Relaxed structures from a DFT study of Sn on Si's site at the C core of the basal 90° Shockley partial in SiC (P63mc)

They can include metastable forms and reference structures, such as a clean host or a free molecule. Learned potentials proposed many of the starting structures, and made any amorphous part.

The defect in the dipole's cell (C448Si447Sn, charge +2), relaxed in r2SCAN:
896
Lattice="19.5304 -20.1947 -1.4829 17.7455 20.1947 1.5496 0 0 12.3107" pbc="T T T"
C 7.004 -2.986 -0.084
Si 5.326 -2.254 -0.103
C 19.096 -17.969 -0.033
Si 20.9 -17.344 -0.034
C 20.981 -15.451 -0.01
C 15.688 -15.422 -0.013
Si 17.465 -14.797 -0.008
Si 22.776 -14.827 -0.003
C 17.499 -12.906 0.014
C 22.814 -12.922 0.022
Si 15.738 -12.271 0.015
Si 21.042 -12.286 0.021
Si 26.386 -12.311 0.045
C 10.429 -10.415 0.025
C 15.737 -10.395 0.033
C 21.052 -10.391 0.04
Si 13.964 -9.775 0.034
Si 19.273 -9.76 0.041
Si 24.617 -9.75 0.048
C 8.647 -7.954 0.007
Si 10.419 -7.357 0.039
C 31.808 -5.314 0.027
Si 6.93 -4.857 -0.033
Si 28.177 -4.593 0.035
C 33.724 -2.809 -0.005
C 28.168 -2.612 0.001
Si 31.958 -2.159 -0.019
C 26.397 -10.394 0.051
C 13.942 -7.899 0.052
C 19.252 -7.863 0.06
C 24.615 -7.831 0.064
C 29.972 -7.824 0.051
Si 15.699 -7.26 0.059
Si 21.023 -7.233 0.065
Si 26.397 -7.185 0.065
C 10.41 -5.51 0.063
C 15.65 -5.379 0.082
C 20.972 -5.339 0.086
C 26.383 -5.26 0.079
Si 12.138 -4.82 0.084
Si 17.397 -4.73 0.088
Si 22.74 -4.698 0.092
C 12.083 -2.936 0.132
C 17.291 -2.837 0.11
C 22.632 -2.8 0.121
Si 10.308 -2.429 0.142
Si 15.496 -2.223 0.12
Si 20.802 -2.191 0.115
Si 26.239 -2.097 0.128
C 15.302 -0.335 0.134
C 20.6 -0.305 0.133
Si 18.785 0.324 0.123
Si 13.486 0.278 0.175
Si 24.053 0.381 0.186
C 9.827 -0.628 0.339
C 25.882 -0.223 0.299
C 8.28 -0.577 1.095
C 29.582 -0.2 1.307
C 4.428 -2.877 1.449
Si 7.877 -2.403 1.445
C 2.92 -0.318 1.414
Si 4.752 0.293 1.365
Si 31.41 0.401 1.436
C 4.935 2.183 1.431
Si 6.778 2.768 1.439
Si 18.245 -17.328 1.508
C 23.655 -15.471 1.532
C 18.326 -15.44 1.528
Si 14.836 -14.769 1.53
Si 20.111 -14.81 1.532
Si 7.764 -7.352 1.539
C 7.775 -5.498 1.522
C 30.988 -2.758 1.532
Si 2.705 -2.214 1.452
Si 34.661 -2.188 1.527
Si 29.199 -2.074 1.503
C 34.86 -0.291 1.493
Si 36.676 0.337 1.503
C 31.582 2.28 1.503
Si 33.364 2.891 1.514
Si 28.171 3.031 1.529
C 6.82 4.679 1.495
C 28.182 4.87 1.543
Si 29.952 5.459 1.541
C 12.207 9.785 1.55
Si 10.43 10.438 1.543
C 15.797 12.313 1.53
C 21.097 12.283 1.535
Si 17.582 12.932 1.528
Si 22.868 12.886 1.536
Si 12.24 12.972 1.528
C 17.638 14.826 1.506
C 22.903 14.761 1.512
Si 14.095 15.483 1.504
Si 19.43 15.452 1.502
C 19.544 17.35 1.471
Si 17.802 17.995 1.472
C 14.857 -12.892 1.55
C 20.15 -12.913 1.555
C 25.487 -12.944 1.577
Si 13.094 -12.266 1.552
Si 18.384 -12.28 1.556
Si 23.712 -12.296 1.567
C 13.089 -10.404 1.569
C 18.389 -10.393 1.575
C 23.724 -10.389 1.583
Si 11.314 -9.804 1.567
Si 16.615 -9.763 1.577
Si 21.942 -9.756 1.583
Si 27.29 -9.749 1.593
C 11.302 -7.945 1.578
C 16.59 -7.875 1.596
C 21.929 -7.851 1.601
C 27.295 -7.819 1.6
Si 13.054 -7.296 1.594
Si 18.354 -7.244 1.602
Si 23.706 -7.214 1.606
Si 29.078 -7.179 1.589
C 13.021 -5.422 1.621
C 18.3 -5.356 1.624
C 23.668 -5.311 1.625
C 29.09 -5.24 1.576
Si 9.538 -4.92 1.605
Si 14.763 -4.762 1.628
Si 20.057 -4.717 1.629
Si 25.446 -4.656 1.628
Si 30.92 -4.667 1.563
C 15.948 2.202 1.646
C 21.26 2.229 1.643
C 10.499 2.298 1.621
C 26.44 2.388 1.636
Si 12.322 2.828 1.633
Si 17.708 2.84 1.637
Si 22.99 2.884 1.642
C 12.256 4.715 1.599
C 17.621 4.728 1.609
C 22.927 4.761 1.608
Si 8.623 5.306 1.557
Si 14.034 5.352 1.6
Si 19.382 5.368 1.605
Si 24.665 5.436 1.595
C 8.634 7.232 1.553
C 14 7.255 1.577
C 19.342 7.258 1.582
C 24.646 7.3 1.577
C 29.955 7.322 1.56
Si 12.207 7.872 1.568
Si 17.56 7.882 1.577
Si 22.869 7.897 1.579
Si 28.182 7.927 1.564
C 17.55 9.773 1.556
C 22.856 9.765 1.563
Si 15.776 10.41 1.55
Si 21.087 10.397 1.556
Si 26.397 10.381 1.566
C 9.55 -3.088 1.673
C 14.678 -2.88 1.66
C 19.946 -2.822 1.652
C 25.362 -2.748 1.664
Si 12.904 -2.29 1.677
Si 18.136 -2.204 1.652
Si 23.496 -2.167 1.664
C 12.79 -0.431 1.745
C 17.946 -0.317 1.665
C 23.248 -0.282 1.713
Si 16.131 0.309 1.677
Si 21.43 0.342 1.676
Si 26.609 0.552 1.866
Sn 10.747 0.218 1.967
Si 7.48 0.198 2.767
Si 28.851 0.562 2.822
C 5.608 -0.363 2.879
C 19.096 -17.969 3.045
Si 20.9 -17.344 3.044
Si 6.927 -4.862 3.047
C 6.998 -2.991 2.998
Si 5.323 -2.259 2.977
C 32.21 -0.265 2.986
Si 2.066 0.322 2.961
Si 34.029 0.356 3.028
C 7.688 2.105 2.972
C 2.235 2.213 2.983
C 29.01 2.395 3.046
Si 4.054 2.826 2.978
Si 30.773 2.956 3.048
Si 5.929 5.333 3.035
C 14.97 14.844 3.046
C 20.283 14.807 3.045
Si 22.065 15.42 3.042
Si 16.774 15.465 3.041
C 16.884 17.365 3.016
C 20.981 -15.451 3.067
C 15.688 -15.422 3.065
Si 17.465 -14.797 3.07
Si 22.776 -14.827 3.074
C 17.499 -12.906 3.091
C 22.813 -12.922 3.1
Si 15.738 -12.271 3.093
Si 21.042 -12.286 3.098
Si 26.386 -12.311 3.124
C 10.429 -10.415 3.102
C 15.737 -10.395 3.111
C 21.052 -10.391 3.117
C 26.397 -10.394 3.129
Si 13.964 -9.775 3.112
Si 19.273 -9.76 3.119
Si 24.617 -9.75 3.126
C 8.646 -7.954 3.084
C 13.942 -7.899 3.13
C 19.252 -7.863 3.138
C 24.615 -7.832 3.141
C 29.972 -7.824 3.129
Si 10.419 -7.358 3.117
Si 15.699 -7.26 3.14
Si 21.023 -7.233 3.143
Si 26.397 -7.186 3.143
C 10.408 -5.511 3.143
C 31.808 -5.314 3.105
Si 28.177 -4.593 3.113
C 33.724 -2.809 3.072
C 28.168 -2.612 3.078
Si 31.958 -2.159 3.058
C 34.198 2.241 3.051
Si 9.533 2.754 3.143
C 9.519 4.668 3.127
C 14.942 4.715 3.145
C 20.282 4.738 3.149
C 25.552 4.832 3.135
C 30.813 4.82 3.074
Si 11.324 5.315 3.132
Si 16.714 5.357 3.143
Si 22.032 5.386 3.143
Si 27.304 5.474 3.092
C 11.312 7.233 3.109
C 16.675 7.255 3.119
C 21.998 7.267 3.121
C 27.297 7.328 3.101
Si 9.529 7.872 3.095
Si 14.888 7.879 3.114
Si 20.22 7.885 3.118
Si 25.521 7.916 3.112
C 9.536 9.794 3.082
C 14.883 9.778 3.094
C 20.207 9.767 3.098
C 25.511 9.772 3.106
Si 13.105 10.419 3.087
Si 18.437 10.405 3.092
Si 23.736 10.386 3.099
C 13.125 12.332 3.07
C 18.454 12.301 3.07
C 23.737 12.257 3.08
Si 14.918 12.944 3.066
Si 20.231 12.918 3.069
C 15.65 -5.379 3.165
C 20.972 -5.339 3.164
C 26.383 -5.26 3.156
Si 12.134 -4.818 3.163
Si 17.397 -4.73 3.168
Si 22.74 -4.698 3.17
C 12.074 -2.927 3.209
C 17.292 -2.837 3.192
C 22.632 -2.8 3.199
Si 15.497 -2.223 3.202
Si 20.802 -2.191 3.194
Si 26.239 -2.098 3.206
C 15.308 -0.334 3.24
C 20.6 -0.305 3.212
Si 18.785 0.324 3.204
C 13.249 2.173 3.187
C 18.615 2.215 3.18
C 23.876 2.262 3.187
Si 15.027 2.823 3.178
Si 20.362 2.855 3.177
Si 25.573 2.979 3.173
Si 10.292 -2.444 3.271
Si 13.494 0.277 3.279
Si 24.053 0.381 3.263
C 25.882 -0.223 3.376
C 9.798 -0.659 3.708
C 8.263 -0.589 4.221
C 29.581 -0.2 4.385
Si 4.75 0.291 4.447
C 4.426 -2.878 4.529
Si 7.858 -2.421 4.54
Si 2.704 -2.215 4.53
C 2.919 -0.319 4.492
Si 31.41 0.402 4.513
C 4.934 2.182 4.509
Si 6.776 2.767 4.521
C 19.544 17.35 4.548
Si 17.802 17.995 4.549
C 17.992 19.892 4.524
Si 18.245 -17.328 4.586
C 23.653 -15.472 4.609
C 18.326 -15.44 4.606
Si 14.836 -14.769 4.607
Si 20.111 -14.81 4.61
C 14.857 -12.892 4.628
C 20.15 -12.913 4.633
Si 13.094 -12.266 4.63
Si 18.384 -12.28 4.634
Si 23.711 -12.296 4.645
C 13.089 -10.404 4.646
Si 11.314 -9.804 4.644
Si 7.761 -7.358 4.618
C 7.767 -5.508 4.603
Si 30.92 -4.667 4.641
C 30.988 -2.757 4.609
Si 34.66 -2.188 4.605
Si 29.198 -2.074 4.581
C 34.86 -0.291 4.571
Si 36.676 0.336 4.58
C 31.582 2.28 4.58
Si 33.364 2.891 4.592
Si 28.171 3.031 4.606
C 6.818 4.678 4.574
C 28.182 4.87 4.62
Si 8.62 5.306 4.645
Si 29.952 5.459 4.618
C 8.632 7.232 4.636
C 29.955 7.322 4.638
Si 12.206 7.869 4.647
Si 28.182 7.927 4.641
C 12.207 9.783 4.628
C 17.551 9.773 4.634
C 22.856 9.764 4.64
Si 10.43 10.438 4.621
Si 15.776 10.41 4.629
Si 21.087 10.397 4.634
Si 26.397 10.381 4.644
C 15.797 12.313 4.608
C 21.096 12.282 4.612
Si 17.582 12.932 4.605
Si 22.867 12.884 4.614
Si 12.24 12.972 4.606
C 17.638 14.826 4.584
C 22.9 14.759 4.59
Si 14.095 15.483 4.581
Si 19.43 15.451 4.579
C 25.486 -12.945 4.654
C 18.389 -10.393 4.653
C 23.724 -10.39 4.661
Si 16.615 -9.763 4.655
Si 21.942 -9.756 4.661
Si 27.29 -9.75 4.671
C 11.302 -7.946 4.656
C 16.59 -7.876 4.675
C 21.929 -7.851 4.679
C 27.295 -7.82 4.678
Si 13.053 -7.295 4.67
Si 18.354 -7.243 4.68
Si 23.706 -7.215 4.683
Si 29.078 -7.179 4.666
C 13.018 -5.422 4.697
C 18.3 -5.355 4.703
C 23.668 -5.311 4.703
C 29.09 -5.24 4.653
Si 9.53 -4.941 4.691
Si 14.753 -4.752 4.705
Si 20.057 -4.716 4.708
Si 25.446 -4.656 4.706
C 14.654 -2.858 4.735
C 19.946 -2.821 4.731
C 25.362 -2.748 4.742
Si 18.136 -2.203 4.733
Si 23.496 -2.167 4.742
C 17.949 -0.316 4.75
C 10.51 2.09 4.72
C 15.948 2.204 4.725
C 21.26 2.229 4.721
C 26.441 2.388 4.714
Si 12.307 2.771 4.719
Si 17.708 2.841 4.715
Si 22.99 2.884 4.72
C 12.239 4.676 4.677
C 17.621 4.728 4.687
C 22.927 4.762 4.686
Si 14.023 5.335 4.678
Si 19.382 5.368 4.683
Si 24.665 5.436 4.673
C 13.994 7.243 4.654
C 19.342 7.258 4.66
C 24.646 7.3 4.655
Si 17.56 7.882 4.655
Si 22.869 7.896 4.656
C 9.527 -3.123 4.771
Si 12.866 -2.259 4.756
C 12.584 -0.373 4.827
C 23.248 -0.282 4.791
Si 16.136 0.311 4.766
Si 21.43 0.342 4.755
Si 26.608 0.552 4.943
Si 10.698 0.186 5.021
Si 7.47 0.195 5.84
Si 28.852 0.562 5.9
C 5.602 -0.365 5.962
Si 2.065 0.322 6.039
C 7.68 2.1 6.049
C 19.095 -17.969 6.122
Si 20.899 -17.343 6.121
C 20.98 -15.451 6.145
C 15.688 -15.422 6.142
Si 17.465 -14.797 6.148
Si 6.924 -4.864 6.13
C 6.989 -2.995 6.088
C 33.724 -2.809 6.15
Si 5.317 -2.259 6.06
Si 31.958 -2.159 6.136
C 32.21 -0.265 6.064
Si 34.029 0.356 6.105
C 2.234 2.213 6.061
C 34.198 2.241 6.129
C 29.01 2.395 6.124
Si 4.053 2.826 6.056
Si 30.773 2.956 6.126
Si 5.927 5.333 6.112
C 13.125 12.332 6.147
C 18.454 12.3 6.148
Si 14.918 12.944 6.144
Si 20.231 12.917 6.147
C 14.97 14.844 6.124
C 20.282 14.807 6.124
Si 22.064 15.419 6.121
Si 16.774 15.465 6.119
C 16.884 17.365 6.094
Si 22.775 -14.827 6.152
C 17.499 -12.906 6.169
C 22.813 -12.921 6.177
Si 15.738 -12.271 6.17
Si 21.041 -12.286 6.176
Si 26.387 -12.315 6.2
C 10.429 -10.416 6.18
C 15.736 -10.395 6.189
C 21.052 -10.391 6.195
C 26.398 -10.396 6.206
Si 13.964 -9.775 6.189
Si 19.273 -9.76 6.196
Si 24.618 -9.751 6.204
C 8.646 -7.956 6.162
C 13.942 -7.898 6.207
C 19.252 -7.863 6.216
C 24.615 -7.832 6.219
C 29.972 -7.824 6.206
Si 10.421 -7.362 6.196
Si 15.697 -7.257 6.216
Si 21.023 -7.233 6.221
Si 26.397 -7.186 6.22
C 10.412 -5.518 6.223
C 15.646 -5.373 6.24
C 20.972 -5.339 6.242
C 26.383 -5.26 6.234
C 31.808 -5.314 6.183
Si 12.135 -4.819 6.24
Si 17.394 -4.728 6.245
Si 22.74 -4.698 6.248
Si 28.177 -4.593 6.191
C 28.168 -2.613 6.156
Si 9.541 2.695 6.215
C 9.525 4.63 6.194
C 14.939 4.712 6.223
C 20.282 4.738 6.227
C 25.552 4.832 6.212
C 30.813 4.82 6.152
Si 11.32 5.298 6.208
Si 16.712 5.355 6.22
Si 22.032 5.386 6.221
Si 27.304 5.474 6.17
C 11.31 7.223 6.186
C 16.673 7.253 6.197
C 21.999 7.267 6.199
C 27.297 7.328 6.178
Si 9.53 7.869 6.173
Si 14.886 7.874 6.191
Si 20.22 7.885 6.195
Si 25.521 7.916 6.19
C 9.537 9.792 6.161
C 14.882 9.775 6.17
C 20.207 9.767 6.176
C 25.511 9.772 6.184
Si 13.105 10.417 6.164
Si 18.437 10.404 6.17
Si 23.735 10.384 6.177
C 23.733 12.253 6.158
C 12.077 -2.931 6.285
C 17.284 -2.834 6.268
C 22.632 -2.8 6.277
Si 10.307 -2.414 6.319
Si 15.484 -2.219 6.277
Si 20.802 -2.191 6.272
Si 26.24 -2.098 6.284
C 15.267 -0.332 6.304
C 20.602 -0.304 6.291
Si 13.433 0.281 6.347
Si 18.787 0.325 6.284
Si 24.054 0.381 6.341
C 13.25 2.173 6.272
C 18.616 2.216 6.258
C 23.877 2.262 6.265
Si 15.024 2.82 6.258
Si 20.362 2.855 6.255
Si 25.573 2.979 6.251
C 25.885 -0.223 6.454
C 9.88 -0.578 6.64
C 8.295 -0.564 7.269
C 29.58 -0.2 7.462
Si 4.746 0.292 7.525
C 4.422 -2.878 7.609
Si 7.879 -2.4 7.605
Si 2.702 -2.215 7.609
C 2.916 -0.319 7.57
C 34.86 -0.291 7.649
Si 31.41 0.402 7.591
C 4.931 2.183 7.586
Si 6.774 2.767 7.595
C 6.817 4.677 7.649
C 19.543 17.349 7.627
Si 17.802 17.995 7.627
C 17.991 19.892 7.601
Si 18.245 -17.328 7.664
C 23.653 -15.471 7.686
C 18.326 -15.44 7.683
Si 14.837 -14.77 7.685
Si 20.111 -14.81 7.688
C 14.857 -12.892 7.706
C 20.15 -12.913 7.711
C 25.486 -12.944 7.731
Si 13.094 -12.267 7.707
Si 18.384 -12.28 7.712
Si 23.711 -12.296 7.722
C 13.089 -10.405 7.724
C 18.388 -10.393 7.731
C 23.724 -10.39 7.738
Si 11.315 -9.806 7.722
Si 16.614 -9.762 7.732
Si 21.942 -9.756 7.738
Si 27.29 -9.75 7.748
C 11.304 -7.949 7.734
Si 7.764 -7.354 7.695
Si 13.054 -7.296 7.748
Si 29.078 -7.179 7.744
C 7.775 -5.502 7.68
C 29.09 -5.24 7.731
Si 30.92 -4.667 7.719
C 30.988 -2.757 7.687
Si 34.66 -2.188 7.683
Si 29.198 -2.074 7.659
Si 36.676 0.336 7.658
C 31.582 2.28 7.658
Si 33.364 2.891 7.67
Si 28.171 3.031 7.684
C 28.182 4.87 7.698
Si 8.625 5.289 7.715
Si 29.952 5.459 7.696
C 8.635 7.222 7.709
C 13.993 7.241 7.732
C 19.342 7.258 7.737
C 24.646 7.3 7.733
C 29.955 7.322 7.716
Si 12.205 7.865 7.723
Si 17.559 7.881 7.733
Si 22.869 7.896 7.734
Si 28.182 7.926 7.719
C 12.207 9.78 7.705
C 17.55 9.772 7.712
C 22.856 9.764 7.718
Si 10.43 10.438 7.698
Si 15.776 10.408 7.706
Si 21.087 10.396 7.711
Si 26.397 10.38 7.722
C 15.797 12.312 7.685
C 21.095 12.281 7.69
Si 17.582 12.932 7.683
Si 22.866 12.883 7.692
Si 12.24 12.972 7.683
C 17.638 14.826 7.662
C 22.898 14.757 7.67
Si 14.095 15.483 7.659
Si 19.429 15.451 7.657
C 16.589 -7.874 7.751
C 21.929 -7.851 7.756
C 27.295 -7.82 7.755
Si 18.353 -7.243 7.757
Si 23.706 -7.215 7.761
C 13.019 -5.423 7.774
C 18.298 -5.354 7.779
C 23.668 -5.312 7.78
Si 9.538 -4.924 7.76
Si 14.752 -4.751 7.783
Si 20.056 -4.716 7.784
Si 25.446 -4.656 7.783
C 9.549 -3.095 7.827
C 14.653 -2.858 7.814
C 19.943 -2.821 7.807
C 25.362 -2.748 7.819
Si 12.866 -2.26 7.834
Si 18.131 -2.202 7.808
Si 23.497 -2.167 7.82
C 17.936 -0.316 7.821
Si 16.114 0.31 7.834
Si 21.433 0.342 7.831
C 10.511 2.087 7.802
C 15.946 2.203 7.802
C 21.261 2.23 7.798
C 26.441 2.388 7.792
Si 12.306 2.771 7.799
Si 17.706 2.839 7.792
Si 22.99 2.885 7.797
C 12.238 4.674 7.756
C 17.62 4.727 7.764
C 22.927 4.762 7.764
Si 14.022 5.333 7.756
Si 19.381 5.367 7.76
Si 24.665 5.436 7.75
C 12.582 -0.375 7.914
C 23.25 -0.282 7.868
Si 26.609 0.552 8.022
Si 10.705 0.186 8.06
Si 7.482 0.204 8.903
C 5.607 -0.362 9.034
Si 28.852 0.562 8.979
Si 5.324 -2.256 9.133
C 32.21 -0.265 9.141
Si 2.063 0.322 9.116
C 7.681 2.104 9.123
C 2.233 2.213 9.138
Si 4.052 2.827 9.133
C 19.096 -17.969 9.2
Si 20.899 -17.343 9.199
C 20.981 -15.451 9.223
C 15.688 -15.422 9.22
Si 17.465 -14.797 9.226
Si 22.776 -14.826 9.229
C 17.499 -12.906 9.247
Si 15.738 -12.271 9.248
C 8.647 -7.955 9.24
Si 6.929 -4.857 9.203
C 7 -2.985 9.154
C 33.724 -2.809 9.228
C 28.168 -2.612 9.234
Si 31.958 -2.159 9.214
Si 34.029 0.356 9.183
C 34.198 2.241 9.207
C 29.01 2.395 9.202
Si 30.773 2.956 9.204
C 30.813 4.82 9.23
Si 5.927 5.333 9.189
Si 27.304 5.474 9.248
Si 9.53 7.869 9.246
C 9.537 9.792 9.236
C 14.882 9.775 9.247
Si 13.105 10.417 9.241
Si 18.437 10.404 9.247
C 13.125 12.332 9.224
C 18.454 12.3 9.226
C 23.736 12.256 9.236
Si 14.918 12.944 9.221
Si 20.23 12.918 9.224
C 14.97 14.844 9.201
C 20.281 14.806 9.202
Si 22.062 15.419 9.199
Si 16.774 15.465 9.197
C 16.883 17.365 9.172
C 22.813 -12.921 9.255
Si 21.042 -12.286 9.254
Si 26.386 -12.311 9.277
C 10.429 -10.416 9.258
C 15.736 -10.395 9.266
C 21.052 -10.391 9.273
C 26.397 -10.394 9.284
Si 13.964 -9.775 9.267
Si 19.273 -9.76 9.274
Si 24.617 -9.75 9.281
C 13.942 -7.899 9.285
C 19.252 -7.863 9.293
C 24.615 -7.832 9.296
C 29.972 -7.824 9.284
Si 10.421 -7.36 9.271
Si 15.697 -7.257 9.293
Si 21.023 -7.233 9.298
Si 26.397 -7.186 9.298
C 10.413 -5.515 9.294
C 15.647 -5.374 9.317
C 20.972 -5.339 9.318
C 26.383 -5.26 9.312
C 31.808 -5.314 9.26
Si 12.137 -4.819 9.317
Si 17.394 -4.728 9.322
Si 22.74 -4.698 9.325
Si 28.177 -4.593 9.268
C 17.284 -2.834 9.345
Si 20.802 -2.191 9.348
C 18.616 2.216 9.334
C 23.877 2.262 9.343
Si 9.542 2.696 9.291
Si 15.024 2.82 9.335
Si 20.363 2.855 9.332
Si 25.573 2.979 9.329
C 9.526 4.632 9.271
C 14.939 4.712 9.301
C 20.282 4.738 9.304
C 25.552 4.832 9.29
Si 11.32 5.299 9.285
Si 16.712 5.355 9.298
Si 22.032 5.386 9.299
C 11.311 7.224 9.264
C 16.673 7.253 9.274
C 21.999 7.267 9.276
C 27.297 7.328 9.256
Si 14.886 7.874 9.268
Si 20.22 7.885 9.273
Si 25.521 7.916 9.268
C 20.207 9.767 9.254
C 25.511 9.771 9.262
Si 23.736 10.386 9.254
C 12.082 -2.933 9.364
C 22.632 -2.8 9.353
Si 10.315 -2.413 9.389
Si 15.484 -2.219 9.355
Si 26.24 -2.098 9.361
C 15.267 -0.333 9.381
C 20.601 -0.304 9.365
Si 13.432 0.28 9.428
Si 18.786 0.325 9.355
Si 24.054 0.381 9.419
C 13.25 2.173 9.35
C 25.884 -0.223 9.532
C 9.889 -0.577 9.676
C 8.296 -0.564 10.33
C 29.582 -0.2 10.54
C 2.918 -0.318 10.646
Si 4.749 0.293 10.598
Si 18.245 -17.328 10.741
C 4.427 -2.877 10.683
Si 7.887 -2.398 10.676
Si 2.704 -2.214 10.685
Si 29.199 -2.074 10.737
C 34.86 -0.291 10.727
Si 36.676 0.337 10.736
Si 31.41 0.401 10.669
C 4.932 2.185 10.663
C 31.582 2.28 10.736
Si 6.775 2.771 10.67
Si 33.364 2.891 10.748
C 6.817 4.681 10.725
C 17.638 14.826 10.74
C 22.902 14.761 10.746
Si 14.095 15.483 10.737
Si 19.429 15.451 10.735
C 19.542 17.349 10.705
Si 17.801 17.995 10.705
C 17.991 19.892 10.679
C 23.655 -15.471 10.765
C 18.326 -15.44 10.761
Si 14.836 -14.769 10.763
Si 20.111 -14.81 10.765
C 14.857 -12.892 10.784
C 20.15 -12.913 10.788
C 25.487 -12.943 10.809
Si 13.094 -12.266 10.785
Si 18.384 -12.28 10.789
Si 23.712 -12.296 10.8
C 13.089 -10.404 10.802
C 18.389 -10.393 10.808
C 23.724 -10.389 10.816
Si 11.314 -9.804 10.8
Si 16.615 -9.763 10.809
Si 21.942 -9.756 10.816
Si 27.29 -9.749 10.826
C 11.302 -7.946 10.812
C 16.59 -7.875 10.828
C 21.929 -7.851 10.834
C 27.295 -7.819 10.833
Si 7.764 -7.354 10.772
Si 13.054 -7.296 10.826
Si 18.353 -7.243 10.834
Si 23.706 -7.214 10.838
Si 29.078 -7.179 10.822
C 7.774 -5.502 10.755
C 29.09 -5.24 10.809
Si 9.538 -4.93 10.83
Si 30.92 -4.667 10.796
C 30.989 -2.758 10.765
Si 34.66 -2.188 10.761
Si 28.171 3.031 10.762
C 12.239 4.677 10.834
C 17.621 4.728 10.841
C 22.927 4.762 10.842
C 28.182 4.87 10.776
Si 8.622 5.306 10.784
Si 14.023 5.335 10.834
Si 19.382 5.368 10.838
Si 24.665 5.436 10.828
Si 29.952 5.459 10.774
C 8.633 7.232 10.782
C 13.994 7.243 10.81
C 19.342 7.258 10.815
C 24.646 7.3 10.811
C 29.955 7.322 10.793
Si 12.206 7.869 10.799
Si 17.56 7.882 10.81
Si 22.869 7.896 10.812
Si 28.182 7.926 10.797
C 12.207 9.783 10.782
C 17.55 9.773 10.789
C 22.856 9.765 10.796
Si 10.43 10.438 10.775
Si 15.776 10.41 10.782
Si 21.087 10.397 10.789
Si 26.397 10.38 10.8
C 15.797 12.313 10.763
C 21.096 12.282 10.768
Si 17.582 12.932 10.761
Si 22.868 12.885 10.769
Si 12.24 12.972 10.761
C 13.02 -5.424 10.852
C 18.3 -5.355 10.856
C 23.668 -5.311 10.858
Si 14.754 -4.752 10.861
Si 20.057 -4.716 10.861
Si 25.446 -4.656 10.861
C 9.551 -3.108 10.889
C 14.656 -2.859 10.893
C 19.946 -2.821 10.884
C 25.362 -2.748 10.897
Si 12.868 -2.26 10.914
Si 18.135 -2.203 10.883
Si 23.496 -2.167 10.897
C 17.947 -0.316 10.893
C 23.248 -0.282 10.945
Si 16.133 0.31 10.903
Si 21.43 0.342 10.908
C 10.507 2.092 10.879
C 15.949 2.203 10.878
C 21.26 2.229 10.876
C 26.441 2.388 10.87
Si 12.306 2.771 10.876
Si 17.708 2.84 10.869
Si 22.99 2.884 10.875
C 12.582 -0.374 10.997
Si 10.688 0.185 11.113
Si 26.609 0.552 11.1
Si 7.483 0.208 11.977
C 5.606 -0.359 12.108
Si 28.851 0.562 12.056
C 32.211 -0.265 12.219
Si 2.066 0.322 12.194
C 7.684 2.112 12.2
C 2.235 2.213 12.216
Si 4.054 2.827 12.21
C 16.883 17.365 12.25
Si 34.029 0.356 12.261
C 34.199 2.241 12.284
C 29.01 2.395 12.28
Si 9.536 2.748 12.349
Si 30.773 2.956 12.282
C 9.521 4.665 12.335
C 30.813 4.82 12.308
Si 5.929 5.334 12.267
Si 27.304 5.474 12.325
C 11.312 7.234 12.34
C 27.297 7.328 12.334
Si 9.53 7.872 12.324
Si 14.888 7.879 12.344
Si 25.521 7.916 12.346
C 9.536 9.794 12.314
C 14.883 9.778 12.324
C 20.207 9.768 12.331
C 25.511 9.772 12.34
Si 13.105 10.419 12.318
Si 18.437 10.405 12.325
Si 23.736 10.386 12.332
C 13.124 12.332 12.302
C 18.454 12.301 12.303
C 23.736 12.256 12.313
Si 14.918 12.944 12.298
Si 20.231 12.918 12.302
C 14.97 14.844 12.279
C 20.283 14.807 12.279
Si 22.065 15.421 12.276
Si 16.774 15.465 12.275
C 13.253 2.175 12.428
C 18.616 2.215 12.413
C 23.876 2.262 12.42
Si 15.028 2.823 12.412
Si 20.362 2.855 12.409
Si 25.573 2.979 12.406
C 14.943 4.716 12.379
C 20.282 4.738 12.382
C 25.552 4.832 12.368
Si 11.323 5.316 12.359
Si 16.715 5.357 12.374
Si 22.032 5.386 12.376
C 16.675 7.255 12.352
C 21.999 7.267 12.354
Si 20.22 7.886 12.351
C 17.992 19.892 13.757
